Within r²SCAN, a (101)-oriented surface of hemimorphite (Zn4Si2O7(OH)2·H2O) is found to have a surface energy of 0.67 J/m2. Within r2SCAN+U+rVV10, the (010) surface of CuMnVO4 (Cmcm) is found to have a surface energy of 0.76 J/m2.